First-principles data

r²SCAN predicts that In3Ga2AsSb4 (#8) has an E_form of -0.3 eV atom⁻¹. r2SCAN+D3(BJ) gives a freestanding sheet of NbMo2SSe5 (#8) (1 layer) an E_form of -0.8 eV atom⁻¹.